Simulation summary

compound; symmetry; theory; result
calcium zinc tungsten nitride (CaZn2WN4); Pmn21, orthorhombic; DFT (r2SCAN); "bandgap pressure coefficient α_P 17.2 meV/GPa; calculated band gap volume deformation potential -2.20 eV; calculated dE_g^dir/d ln V -0.76 eV; K 128 GPa"
Pr-Co-Al compound Pr2Co2Al; C2/c, monoclinic; DFT (r2SCAN); "V_zz(Co) 1.48 ×10²¹ V/m²; EFG asymmetry parameter η at the Co site 0.76; Co quadrupolar coupling magnitude 15.0 MHz; frequency of the uppermost Co NQR line 3.02 MHz; V_zz(Al) -1.36 ×10²¹ V/m²; EFG asymmetry parameter η at the Al site 0.42"